Computed values

1. Ba$_3$Hf$_2$TiO$_9$ (P$\bar{3}$m1): DFT (PBEsol) calculated energy band gap 2.7 eV
2. ordered Mg$_{0.5}$Zn$_{0.5}$Se (P$\bar{4}$m2), +1.5% equibiaxial strain in (001): DFT (PBEsol) calculated direct band gap 1.650 eV